First-principles data

(-111) face of bare monoclinic HfO2, ordered monolayer of the carboxylic acid C8H8O2 (R-COOH → RCOO* + H*, R = benzyl, H* on a surface anion), grafting density 2.29 molecules/nm², 1 per simulation cell; rev-vdW-DF2 (remark: this kind of calculation missed its lab check); monolayer thickness (from the uncoated surface's top atom to the molecules', not counting H): 3.4 Å
In-Zn-O in the amorphous phase (In:Zn at. ratio 2:1), O atom (bonded to 2 In; to 2 In and 1 Zn without the defect; 1.55 Å from the defect) at an O vacancy holding two H (charge +2; as one H on metal and a hydroxyl; the missing O was bonded to 2 In and 2 Zn; nearest metals Zn at 2.2 Å, In at 2.2 Å, Zn at 2.3 Å, In at 2.6 Å and In at 2.9 Å); LAK on r2SCAN geometries (remark: such values missed their lab check; a learned potential made the glass; includes a lasting rearrangement of the glass); quadrupole coupling C_Q of ¹⁷O: 4.13 MHz
bare anatase TiO2(101), reaction ZnEt* → Zn* + Et* (further dissociation; following ZnEt2 → ZnEt* + Et*; the grafted Zn is bonded to two O of the surface), 1.16 nm² cell; HSE06-D3(BJ)//r2SCAN+rVV10 (remark: not checked against measurements; a lower path may exist); activation barrier: 1.27 eV; reverse barrier: 0.02 eV
amorphous Ga-Zn oxide (Ga:Zn = 1:1), O atom (bonded to 2 Ga and 1 Zn; 2.69 Å from the defect) at an O vacancy holding two H (charge 0; as two H on metals; the missing O was bonded to 2 Ga and 1 Zn; nearest metals Ga at 1.8 Å, Ga at 2.1 Å, Zn at 2.1 Å, Ga at 3.5 Å and Zn at 3.7 Å); HSE06 on r2SCAN geometries (remark: such values missed their lab check; a learned potential made the glass); quadrupole coupling C_Q of ¹⁷O: 4.54 MHz
rupture of the Ge–N bond of GeF3-NH2 (a molecular model of the oxidised surface of germanium nitride) by the HF2⁻ anion in water, 3 additional explicit water molecules, 1 M etchant, associative mechanism; ωB97M-V/C-PCM//B3LYP-D4 (remark: this method missed its lab check); Gibbs energy of the fourth transition state relative to the separated reactants (Ge-F forms and H transfer, 25 °C): -40.0 kJ/mol; Gibbs energy of the fourth intermediate relative to the separated reactants (adduct, 25 °C): -103.7 kJ/mol; Gibbs energy of the fifth transition state relative to the separated reactants (Ge-N breaks, 25 °C): -41.2 kJ/mol; Gibbs energy of the product complex relative to the separated reactants (25 °C): -126.5 kJ/mol
zinc-blende indium monophosphide, Pt on the In site (Pt_In), most favourable atomic arrangement for each defect charge; hybrid DFT (HSE06) (remark: the spin is unsure); change in formation energy at a hydrostatic volume change of -1.5% (charge -1, Fermi level at the valence band top): -94 meV; change in formation energy at a hydrostatic volume change of +1.5% (charge -1, Fermi level at the valence band top): 89 meV; change in formation energy at -2% biaxial strain in the (001) plane in the most favourable orientation (charge -1, Fermi level at the valence band top): -279 meV; change in formation energy at +2% biaxial strain in the (001) plane in the most favourable orientation (charge -1, Fermi level at the valence band top): -93 meV; change in formation energy at -1% strain under uniaxial stress along [110] in the most favourable orientation (charge -1, Fermi level at the valence band top): -94 meV; change in formation energy at +1% strain under uniaxial stress along [110] in the most favourable orientation (charge -1, Fermi level at the valence band top): -56 meV
Langmuir–Hinshelwood step CH3OH* + F* → CH3O* + HF* on the (211) surface of Ir precovered with 12.8 F per nm², cell cross-section 1.09 nm^2; harmonic transition-state theory on r2SCAN+rVV10//rev-vdW-DF2 (remark: the same calculation in rev-vdW-DF2 missed its lab check on clean surfaces' barriers; the layer rearranges into a higher form than its reference, and a lower one may exist); log10 of the forward rate constant in s⁻¹ (200 °C, per site at unit coverages): 13.0; log10 of the forward rate constant in s⁻¹ (300 °C, per site at unit coverages): 13.1; log10 of the forward rate constant in s⁻¹ (400 °C, per site at unit coverages): 13.1
hydrogenated amorphous silicon carbide (SiC:H) with 42% H (modelled as Si40C44H60), reaction Si-C + HCl → Si-Cl + H-C of one molecule with one Si-C bond, at one 1.9 Å bond picked for a low transition state, with the attacked Si bonded to 4 C, and the leaving C to 4 Si at angles of 84°, 104° and 136° to the bond; PBE0-D3(BJ) on r2SCAN+rVV10 geometries (remark: not checked against measurements; the glass is a bond-switching model); energy of the molecule beside the bond before it reacts (relative to the free gas and the empty glass): -0.25 eV
In-Ga-O in the amorphous phase (In:Ga at. ratio 1:5), O atom (neighbours Ga at 1.81 Å (which has 4 O), Ga at 1.84 Å (4 O), Ga at 2.04 Å (3 O); 2.94 Å from the defect) at an O vacancy (charge 0; the missing O was bonded to 4 Ga; nearest metals Ga at 1.5 Å, Ga at 2.0 Å, Ga at 2.3 Å, Ga at 2.4 Å and Ga at 3.3 Å); r2SCAN with a full core hole (remark: such values missed their lab check; a learned potential made the glass); shift of the onset of the O K-edge absorption (relative to the same atom without the defect): -0.95 eV; shift of the centroid of the O K-edge absorption (relative to the same atom without the defect): -0.33 eV
Tb-doped polar orthorhombic HfO2 (Pca2₁) with Tb on 6.25% of cation sites and charge-compensating vacancies on 1.56% of O sites, fully relaxed, one Hf30Tb2O63 special quasirandom structure (SQS), single-domain, x_1 along the long axis and x_3 along P, with P referenced to fluorite; DFT (LDA) (remark: not checked against measurements); piezoelectric constant e33: -1.45 C/m²; piezoelectric constant e31: -1.06 C/m²; piezoelectric constant e32: -1.34 C/m²; piezoelectric constant e15: -0.11 C/m²; piezoelectric constant e24: 0.68 C/m²
Zn3MgSe4 (#215), B at an interstitial site (B_i), ordered alloy; r2SCAN with HSE06 band edges (remark: a lower state may be missing; an unsure finite-size correction); zero phonon line (electron capture at charge +3): 1.44 eV; relaxation energy (electron capture at charge +3): 0.50 eV; emission width at 300 K (electron capture at charge +3): 0.38 eV
[TaO(C7H4O3)(OH)2(H2O)]⁻ dissolved in water, distorted octahedral, singlet, ligand bound by 1 carboxyl O and 1 phenolic O; ligand, in any protonation state: salicylate; B3LYP-D4/C-PCM with no outer waters; O-H bond length of the most positive H: 0.971 Å; zero-point energy: 393.8 kJ/mol; coordination number of Ta: 6
gaseous CrCp(NH2), name: amido(cyclopentadienyl)chromium; G0W0@ωB97X-D3(BJ)//ωB97X-D3(BJ) (remark: not checked against measurements); binding energy of occupied level 19 (counted from the highest, with levels of like energy grouped): 25.1 eV; binding energy of occupied level 20 (counted from the highest, with levels of like energy grouped): 27.0 eV
unpassivated (010) face of β-Ga2O3, ordered monolayer of the carboxylic acid C19H38O2 (R-COOH → RCOO* + H*, R = octadecyl, H* on a surface anion), grafting density 2.91 molecules/nm², 2 per simulation cell; optB88-vdW on rev-vdW-DF2 geometries (remark: this kind of calculation missed its lab check; such changes were mostly too negative); change in work function on coating (the step in the vacuum level, with no band bending): -1.51 eV
the reaction SiH3N(CH3)2* → N(CH3)2* + SiH3* on Si-terminated NbSi2(10-12) precovered with 5.2 I per nm², 1.53 nm² cell; r2SCAN+rVV10//rev-vdW-DF2 (remark: the same calculation in rev-vdW-DF2 missed its lab check on clean surfaces' barriers; the layer rearranges into a higher form than its reference, and a lower one may exist; it binds differently on the clean surface; further bonds break past the saddle); energy of the transition state less that on the clean surface, both relative to the gas: 2.28 eV
threefold-coordinated Si atom with one dangling bond and three C neighbours, near the interface between SiO2 and the polar (0001) and (000-1) faces of 4H-SiC (model no. 3), 0.6 Å into the 4H-SiC from interface 1, the Si face, (0001), of 4H-SiC against SiO2, total charge 0, reaction: Si• + NH3 → Si-NH2 + H; HISS (remark: one path at one site in one model; the dangling bond's spin starts on another atom; the bonds that change differ from those named; the released atom ends up bonded, not free; not checked against measurements); energy of the initial state relative to the neutral dangling bond alone and NH3 in the gas: -0.87 eV; energy of the transition state relative to the neutral dangling bond alone and NH3 in the gas: -0.05 eV; energy of the final state relative to the neutral dangling bond alone and NH3 in the gas: -2.09 eV